Calculations on Tl2Sn2H5Br [P4/mmm] (at 1 gigapascals) with r2SCAN+rVV10 yield a volume of 19 Å³ per atom.
Calculations on full-Heusler NbFe2Al (+0.75% equibiaxial strain in (001)) with GGA-PBE yield a volume of 13 Å³ per atom.
With DFT-LDA, we obtain for Mg2Cu [Fddd] (+2% [010] uniaxial strain, lateral dimensions fixed) a DOS near E_F (about ±0.4 eV) of 0.319 states/eV per atom.
Calculations on half-Heusler LuNiBi [F-43m] (-0.5% equibiaxial strain in (001)) with MACE-MPA-0+D3(BJ) (machine-learned potential) (remark: without LO-TO splitting) yield an ω_max(Γ) of 171 cm^-1.